| formula | symmetry | functional | remark | result |
|---|---|---|---|---|
| Sc3BrCl2I6 | Cm | HSE06+D3(BJ) | - | calculated band gap 3.37 eV |
| CuSnSbTe | R3m | DFT-r2SCAN | - | volume 30.1 Å³ per atom |
| MgZnSe2 | Pmn2_1 | DFT-HSE06 | - | calculated smallest direct gap 2.891 eV |
| SnPt3Ge2 | P6/mmm | r2SCAN+rVV10 | - | formation energy -0.20 eV per atom |
| Mg2HfO4 | Fd-3m | DFT-PBEsol | - | volume 11.3 Å³ per atom |
| CsZn2BO3Cl2 | R32 | DFT-r2SCAN | - | calculated smallest direct gap 4.807 eV |
| ZrVC | P2_1/m | DFT-PBEsol | without LO-TO splitting | highest zone-center phonon frequency 665 cm⁻¹ |
| CdGa4Bi4S | R3m | HISS | - | volume 30.1 Å³ per atom |